Computed values

Formula	Theory	Remark	Density (d) [g cm⁻³]	Young modulus [GPa]	Average cation CN	Bond length averaged over all bonds [angstrom]	Formation energy per atom [eV/atom]
Al₀.₆₄Zr₀.₂₉Si₀.₀₇O₁.₀₆₁N₀.₄₁₃ glass	r²SCAN+rVV10	a learned potential made the glass	3.851	156	4.76	1.933	-2.73
amorphous Al55Si45 oxynitride with 28% N	r²SCAN+rVV10	a learned potential made the glass	2.928	157	4.22	1.767	-2.50